- tetragonal Mo$_3$Ta$_5$ in P4/mmm: DFT-PBEsol cell volume per atom 16.6 A^3/atom
- monoclinic K$_3$GaP$_2$ in C2/c: DFT (r2SCAN) cell volume per atom 36.8 A^3/atom